SrMg2InSn [I4mm, #107] by DFT (PBEsol) -> atomic volume 27.3 Å³/atom
MgHfIr2 [Fm-3m, #225] by PET-OMat-S (machine-learned potential) -> atomic volume 16.3 Å³/atom
CrGe2F6 [P-1, #2] by rVV10 -> atomic volume 16.0 Å³/atom
Ta2V3Mo [R-3m] by r2SCAN+SOC -> atomic volume 15.4 Å³/atom